Relaxed structures from a DFT study of Ga on Hf's site near the interface of amorphous HfO2 on amorphous In3GaZn2O8

They can include metastable forms and reference structures, such as a clean host or a free molecule. Learned potentials proposed many of the starting structures, and made any amorphous part.

A periodic cell (Ga21Hf79In60O320Zn40, charge -1), relaxed in HSE06:
520
Lattice="11 11 0 -11 11 0 0 0 26.6804" pbc="T T T"
O 4.353 5.771 0.346
In 1.726 9.241 0.259
O 4.352 16.778 0.319
In 1.716 20.234 0.26
O -5.956 11.032 0.539
O 5.049 11.029 0.539
O -7.522 8.284 0.716
O 3.477 8.28 0.731
Ga 0.848 15.072 0.735
Ga 0.839 4.07 0.76
O -0.482 5.393 0.927
In -1.346 12.827 0.941
O -0.481 16.389 0.915
In -1.343 1.813 0.959
O 0.411 7.788 1.124
Zn -5.932 12.889 1.113
Zn 5.073 12.887 1.108
O 0.404 18.786 1.119
O -3.958 5.308 1.424
Zn -4.093 7.396 1.416
Zn 6.91 7.394 1.424
O -3.962 16.309 1.435
O -3.569 9.667 1.471
O 7.436 9.671 1.467
O -2.139 7.356 1.571
O -2.137 18.352 1.575
In -1.387 9.402 1.789
In -1.385 20.394 1.788
O 0.608 2.581 1.92
O 0.702 10.22 1.888
In -9.087 11.936 1.926
In 1.911 11.945 1.92
O 0.608 13.59 1.902
O 0.701 21.212 1.899
O 1.943 5.063 1.975
In -6.146 9.518 1.958
In 4.856 9.517 1.959
O 1.949 16.063 1.954
In 3.661 6.527 2.116
In 3.664 17.526 2.094
Zn -3.781 11.422 2.279
Zn 7.219 11.416 2.289
In -2.098 5.271 2.357
Ga 0.732 6.458 2.403
O -7.437 13.153 2.441
O 3.565 13.154 2.436
Zn -5.061 15.139 2.447
Zn 5.94 15.135 2.433
In -2.095 16.272 2.352
Ga 0.735 17.453 2.393
O -1.76 11.419 2.476
O 9.238 11.408 2.488
O -4.551 13.293 2.515
O 6.451 13.289 2.515
O -1.82 3.211 2.78
O -5.619 7.626 2.755
O 5.382 7.627 2.765
O -1.819 14.213 2.771
O -7.887 10.406 2.928
O 3.111 10.41 2.921
Zn 3.025 3.818 3.279
O 2.114 7.36 3.272
Zn 3.027 14.823 3.268
O 2.118 18.356 3.258
O 4.609 16.04 3.436
O 4.607 5.038 3.453
O -5.231 10.712 3.544
O 5.768 10.709 3.547
O -0.509 5.984 3.661
In 1.521 9.255 3.684
O -0.5 16.972 3.655
In 1.523 20.247 3.689
O -0.753 9.108 3.88
Zn -6.794 11.841 3.854
Zn 4.204 11.842 3.85
O -0.752 20.098 3.884
In 0.003 3.346 4.012
Zn -3.229 13.443 3.97
Zn 7.767 13.442 3.976
In 0.005 14.358 4.002
O -3.11 5.632 4.242
O -3.102 16.633 4.244
O 0.647 1.282 4.324
O 0.651 12.291 4.314
In -1.068 11.127 4.519
In 9.929 11.115 4.528
In -5.245 6.584 4.66
In 5.758 6.586 4.669
In -1.78 7.397 4.665
In -1.775 18.39 4.666
O 1.847 3.994 4.763
O 1.851 15 4.752
O -3.737 8.104 4.868
O 7.267 8.103 4.875
O -3.001 11.684 4.943
O 7.997 11.682 4.95
In -4.384 9.944 5.319
In 6.615 9.942 5.323
O -7.546 12.311 5.512
O 3.455 12.313 5.509
O -1.204 3.681 5.644
O -1.2 14.679 5.641
O 3.814 6.908 5.673
O -9.177 9.297 5.739
O 1.822 9.301 5.734
O -3.938 14.101 5.682
O 7.058 14.1 5.687
O 3.814 17.91 5.67
Ga -2.917 4.659 5.855
Ga -2.912 15.657 5.855
In 2.591 5.262 6.226
In 2.591 16.262 6.222
O -6.279 9.709 6.318
O 4.718 9.709 6.316
In -9.489 12.099 6.263
In 1.512 12.104 6.257
O -4.693 5.522 6.352
O -4.687 16.52 6.356
O -1.119 7.912 6.549
Ga -7.67 8.471 6.511
Ga 3.327 8.472 6.507
O -0.372 11.018 6.528
O 10.626 11.012 6.536
O -1.112 18.905 6.55
Ga -6.757 11.403 6.921
Ga 4.242 11.403 6.919
Zn -5.497 14.599 6.878
Zn 5.5 14.599 6.884
Zn 0.297 9.158 6.975
In -3.39 12.427 6.951
In 7.605 12.426 6.958
Zn 0.298 20.156 6.981
O -3.583 10.364 7.202
O 7.411 10.363 7.208
O -5.447 12.574 7.402
O 5.548 12.575 7.407
O 3.83 4.265 7.496
O -2.198 5.301 7.455
O 1.009 5.497 7.489
O 3.826 15.267 7.498
O -2.193 16.298 7.456
O 1.008 16.5 7.482
In -0.44 3.959 7.67
In -0.435 14.958 7.667
O 0.834 2.234 7.921
Ga -1.869 7.034 7.939
O -8.281 11.27 7.914
O 2.717 11.27 7.911
O 0.837 13.236 7.919
Ga -1.863 18.031 7.941
O -1.937 2.302 8.07
O -1.934 13.302 8.068
Zn -4.654 6.054 8.174
O 2.795 8.104 8.234
Zn -4.641 17.048 8.181
O 2.795 19.104 8.239
In -0.713 11.566 8.57
In 10.282 11.568 8.574
O 7.528 7.547 8.737
O -3.479 7.552 8.734
O -4.672 15.076 8.811
O 6.322 15.083 8.812
O 0.46 9.754 8.859
O 0.459 20.756 8.866
Zn 1.462 6.712 8.981
Zn 1.46 17.709 8.978
In 7.015 9.649 9.091
In -3.979 9.66 9.09
O -0.61 7.007 9.285
O -0.604 18.01 9.29
Zn -5.583 12.319 9.422
Zn 5.41 12.315 9.428
Zn -8.886 12.924 9.365
Zn 2.116 12.917 9.362
In 4.299 4.458 9.546
In -8.4 9.773 9.531
In 2.602 9.768 9.528
O -5.989 10.388 9.572
O 5.006 10.384 9.575
In 4.291 15.46 9.55
O -1.976 10.036 9.734
O 9.019 10.037 9.735
O -3.715 12.244 9.73
O 7.279 12.257 9.732
In -2.994 3.353 9.754
O -0.985 4.222 9.791
O -5.75 6.418 9.83
O 5.264 6.409 9.842
In -2.987 14.348 9.751
O -0.978 15.225 9.79
O -7.026 13.449 9.887
O 3.969 13.45 9.888
O 2.654 5.645 10.242
O 2.641 16.642 10.247
Ga -0.514 8.789 10.254
Ga -0.516 19.794 10.259
O -0.597 1.195 10.524
O -0.589 12.193 10.518
O 1.303 8.021 10.698
O -8.7 11.437 10.741
O 2.299 11.434 10.737
O 1.314 19.029 10.705
Ga -1.221 5.893 10.774
Ga -1.216 16.894 10.777
In -4.015 7.05 10.989
In 6.991 7.045 11.005
In 3.751 18.17 11.137
O 1.632 2.95 11.177
O -3.012 5.26 11.166
In 3.771 7.158 11.156
O -4.356 9.073 11.162
O 6.635 9.064 11.156
O 1.634 13.952 11.191
O -3.003 16.258 11.169
O -1.856 7.651 11.321
In -2.486 11.574 11.261
In 8.504 11.576 11.259
O -1.854 18.653 11.325
O -7.436 9.141 11.52
O 3.556 9.13 11.518
Ga -5.845 10.121 11.544
In -0.406 3.021 11.595
Ga 5.149 10.114 11.55
In -0.405 14.02 11.586
O -2.504 2.701 11.776
Zn -10.26 11.377 11.846
O -2.501 13.7 11.767
Zn 0.745 11.374 11.852
In -7.449 12.907 11.924
In 3.544 12.911 11.927
O 4.04 4.057 12.109
In 2.023 4.766 12.095
O -0.215 9.676 12.073
O 4.034 15.065 12.104
In 2.017 15.771 12.113
O -0.22 20.681 12.072
O -0.135 5.224 12.152
O -5.585 11.88 12.221
O 5.405 11.88 12.216
O -0.139 16.226 12.162
O -5.61 6.758 12.54
O 5.404 6.745 12.566
In 1.306 8.308 12.768
In 1.3 19.319 12.777
Zn -2.984 4.202 12.915
Zn -2.961 15.202 12.913
O 8.053 10.697 13.04
O 2.594 6.58 13.139
In -1.892 8.788 13.079
O -2.932 10.707 13.05
O 2.58 17.593 13.149
In -1.898 19.794 13.083
O -0.186 1.504 13.161
O -0.208 12.499 13.152
Ga 4.967 5.086 13.279
Ga 4.953 16.107 13.27
O 5.192 9.847 13.643
O -8.387 12 13.564
O 2.59 11.999 13.556
O -5.807 9.855 13.662
O -0.313 7.481 13.842
O -4.613 15.09 13.811
O 6.372 15.134 13.829
O -0.322 18.493 13.848
O 1.221 3.913 13.927
Zn -5.144 8.047 13.991
Zn 5.855 8.049 14.033
O 1.207 14.925 13.955
O -3.282 7.748 14.104
O 7.718 7.752 14.116
Hf -4.654 11.416 14.229
Hf 6.344 11.42 14.221
Zn -7.633 10.366 14.349
Zn 3.367 10.361 14.314
O -1.802 4.583 14.402
Hf -0.035 5.571 14.354
O -1.8 15.576 14.416
Hf -0.048 16.583 14.366
O -8.778 8.777 14.628
O 2.229 8.759 14.617
Hf 1.186 2.024 14.685
Zn -1.242 11.707 14.706
Zn 9.768 11.745 14.716
Hf 1.147 13.017 14.685
O 4.318 5.302 15.013
O 4.288 16.334 14.99
O -5.788 12.937 15.105
O 5.209 12.955 15.084
Hf 3.126 7.002 15.341
Hf 3.109 18.019 15.343
O -10.542 10.945 15.404
O 0.473 10.931 15.38
O -2.952 11.449 15.427
O 8.045 11.513 15.402
Zn -2.72 6.742 15.59
Zn -2.723 17.789 15.627
O -0.545 2.451 15.667
O -6.127 7.994 15.683
O 4.865 7.991 15.71
O -0.593 13.424 15.667
O 1.478 5.885 15.789
Hf -5.174 14.911 15.788
Hf 5.786 14.937 15.801
O 1.46 16.938 15.805
O 5.827 10.747 16.146
O -0.997 5.964 16.227
O -5.191 10.758 16.168
O 2.412 13.325 16.228
O -8.535 13.391 16.224
O -1.016 16.977 16.242
O -7.92 10.734 16.302
O 3.127 10.689 16.266
Hf -1.736 3.88 16.427
O -4.096 5.51 16.39
O -3.514 13.827 16.412
O 7.486 13.882 16.363
Hf -1.741 14.886 16.447
O -4.041 16.468 16.397
Hf -9.662 9.744 16.704
Hf 1.384 9.724 16.662
Hf -6.672 12.217 16.847
Hf 4.304 12.246 16.804
O -3.354 7.971 17.074
O 7.595 7.997 17.107
O 2.417 7.805 17.203
Hf -5.188 8.949 17.204
O 2.434 18.859 17.244
Hf 5.747 9.007 17.277
Hf 7.743 11.99 17.335
O 4.478 14.498 17.282
O -0.219 8.297 17.386
Hf -3.194 11.952 17.352
O -6.337 14.403 17.352
O -0.265 19.313 17.431
O 0.142 4.141 17.593
Hf 0.649 6.426 17.614
O 0.165 15.153 17.572
Hf 0.616 17.436 17.638
O -1.509 10.716 17.689
O 9.388 10.715 17.724
Hf 2.013 3.33 17.906
Hf 2.096 14.36 17.89
O 5.931 12.455 18.108
O -1.751 2.133 18.224
O -2.356 4.706 18.201
O -2.345 15.685 18.233
O -5.062 12.281 18.321
O -1.736 13.11 18.262
Hf -3.925 6.043 18.352
O -5.696 7.42 18.443
O 5.292 7.38 18.442
Hf -1.948 8.841 18.361
Hf -3.928 17.041 18.361
Hf -2.032 19.856 18.408
O -6.508 9.916 18.532
O -3.776 10.06 18.523
O -9.749 10.695 18.487
O 1.346 10.667 18.458
O 4.405 9.909 18.592
O 7.091 10.073 18.636
O 2.185 5.191 18.705
O -7.645 12.901 18.682
O 3.398 12.901 18.673
O 2.174 16.247 18.696
O 0.887 2.161 19.124
O 0.926 13.175 19.066
Hf -0.545 0.603 19.241
Hf -0.434 11.593 19.211
O 5.945 15.796 19.235
O -4.99 15.797 19.348
Hf -0.948 3.72 19.424
Hf -7.368 8.175 19.421
Hf 5.287 13.948 19.428
Hf -0.892 14.694 19.425
O -0.295 5.915 19.501
O -2.654 7.227 19.511
Hf 3.672 8.13 19.479
Hf -5.758 13.996 19.451
O -0.304 16.893 19.523
O -2.664 18.188 19.527
O 1.552 7.74 19.784
O 1.52 18.764 19.778
O -0.938 9.501 20.004
Hf -5.11 10.718 20.032
Hf 2.643 11.588 20.036
O -1.003 20.521 20.035
Hf -8.523 11.706 20.098
Ga 5.866 10.47 20.171
O -4.17 13.412 20.511
O 6.902 13.541 20.476
Hf 1.542 5.791 20.637
Hf 1.55 16.814 20.627
O -1.184 1.987 20.7
O -2.27 4.56 20.72
O 3.633 6.485 20.671
O 4.665 11.92 20.654
O -6.498 12.045 20.73
O -1.077 12.938 20.709
O 3.645 17.566 20.659
O 2.764 9.68 20.816
O -8.292 9.756 20.765
O -2.226 15.469 20.767
O 5.077 8.882 20.944
O -5.945 9.038 20.905
O 0.481 4.014 21.038
O -10.383 11.225 21.009
O 0.735 11.187 20.962
O 0.578 14.99 21.004
Hf -1.678 6.386 21.13
Hf 0.741 9.086 21.209
O -6.672 14.677 21.175
O 4.361 14.654 21.153
Hf -1.692 17.337 21.154
Hf 0.697 20.108 21.206
O -3.697 10.63 21.396
O 7.224 10.598 21.412
O 2.428 12.874 21.647
O -8.709 12.946 21.729
O 0.126 6.997 21.893
O 0.113 17.981 21.894
Hf -3.464 3.512 21.995
Hf 0.458 13.136 22.012
Hf -3.526 14.487 21.989
Hf 0.298 2.173 22.088
O -2.94 7.626 22.115
O -2.939 18.609 22.119
Hf 4.411 16.464 22.216
Hf 4.395 5.477 22.261
O -4.569 5.226 22.378
O -4.581 16.215 22.395
O 2.279 16.636 22.533
O 2.255 5.626 22.551
Hf -7.098 9.14 22.608
Hf 3.93 9.132 22.621
Hf 8.183 9.541 22.646
Hf 4.244 13.105 22.627
Hf -2.782 9.54 22.677
Hf -6.851 13.14 22.662
O -0.765 9.422 22.794
O 1.966 19.563 22.829
O -0.769 20.419 22.796
O 1.982 8.559 22.862
O -2.129 5.363 23.082
O -6.784 11.033 23.129
O 4.258 11.022 23.131
O -2.139 16.371 23.099
O -2.039 2.616 23.275
O 4.79 7.349 23.315
O -6.196 7.372 23.276
O -4.818 13.362 23.271
O 6.254 13.366 23.25
O -2.155 13.627 23.292
O 4.071 15.025 23.626
O 0.596 0.69 23.723
O 4.027 4.035 23.659
O 0.654 11.659 23.703
O 0.459 3.268 23.831
Hf -3.721 6.59 23.798
Hf 1.366 6.862 23.83
O 0.431 14.217 23.774
Hf -3.732 17.598 23.806
Hf 1.356 17.858 23.814
O 8.625 10.912 24.249
O -3.706 8.652 24.272
O 7.256 8.662 24.261
O -2.373 10.926 24.26
O 3.239 12.818 24.538
Hf -1.266 15.185 24.523
Hf -1.257 4.221 24.551
O -7.789 12.811 24.573
Hf -0.466 10.26 24.677
Hf -3.471 12.718 24.686
Hf 7.576 12.701 24.67
Hf -0.482 21.245 24.677
O -0.056 5.92 24.922
O -7.249 9.203 24.852
O 3.767 9.207 24.875
O -0.062 16.898 24.901
O -5.229 5.801 24.997
O 5.766 5.792 25.015
O -4.855 11.191 24.951
O 6.156 11.223 24.962
O 2.821 17.302 25.042
O 2.817 6.302 25.07
O 0.593 8.516 25.249
Hf 1.198 12.9 25.236
O 0.593 19.498 25.238
Hf 1.179 1.902 25.26
Hf -6.862 11.115 25.274
Hf 4.149 11.125 25.27
O -2.945 3.516 25.467
O -2.575 6.263 25.487
O -2.927 14.507 25.519
O -2.594 17.288 25.496
Hf 3.862 4.338 25.623
Hf -6.498 7.391 25.581
Hf 4.502 7.389 25.599
Hf 3.873 15.338 25.587
Hf -3.686 9.896 26.075
Hf 7.309 9.894 26.07
O -0.14 0.57 26.192
O -0.395 3.125 26.215
O -1.686 9.161 26.221
O -0.135 11.587 26.174
O -0.374 14.126 26.188
O -1.692 20.152 26.213
O 2.18 3.501 26.301
Zn -4.22 4.69 26.3
O 2.184 14.512 26.262
Zn -4.215 15.694 26.309
Hf -0.964 7.12 26.367
O -5.711 14.181 26.401
O 5.281 14.198 26.414
Hf -0.964 18.105 26.353
O -8.614 11.284 26.514
O 2.391 11.303 26.503
O -4.951 8.311 26.554
O 6.05 8.309 26.568
O -3.04 11.965 26.642
O 7.975 11.97 26.633
